GaBeCuSrSe4 [P31] was studied in HSE, where its calculated energy band gap equals 2.70 eV.
PtSeCl [Pmmn] was studied in rev-vdW-DF2, where its calculated energy band gap equals 0.00 eV.
AlZnNd3O7 [P63] was studied in HSE (remark: 4f levels left out), where its calculated energy band gap equals 4.92 eV.
Within r²SCAN, Al9Zn3Ca3Te20 [R3] is found to have a calculated energy band gap of 0.00 eV.